monoclinic SnGe2Te3 [P2_1/m] / HSE06 / theoretical band-gap energy: 0.2 eV
hexagonal UPt2Sn intermetallic [P6_3/mmc] / LDA / theoretical band-gap energy: 0.0 eV [observed: band gap = 0 eV (ZrPt2Al type, a metal, no gap)]